DFT results

* C (space group Fd-3m), O on C's site, charge -1, spin 1/2, about Cs symmetry, nucleus: C with 3 C at 1.47 to 1.49 Å, with the most spin: HSE06 isotropic HFCC for ¹³C 168 MHz, anisotropic ¹³C HFC A$_{aniso}$ (A∥ = A$_{iso}$ + 2A_aniso) 65.2 MHz, net spin within the atom's Voronoi cell 0.548 electrons, spin-up minus spin-down s occupation in the atom's PAW sphere 0.035 electrons, p-projected spin magnetization within the atom's PAW sphere 0.355 electrons
* 4H-SiC (space group P6$_3$mc), C self-interstitial complexed with a N interstitial defect, 4H polytype, charge 0, spin 1/2, about C1 symmetry, nucleus: C with 2 C at 1.43 to 1.50 Å and 1 Si at 1.72 Å, part of the defect and with the most spin: DD-PBE0 on HSE06 geometries (remark: this charge is never the stable one) isotropic HFCC for ¹³C 46.8 MHz, anisotropic ¹³C HFC A$_{aniso}$ (A∥ = A$_{iso}$ + 2A_aniso) 48.4 MHz, net spin within the atom's Voronoi cell 0.478 electrons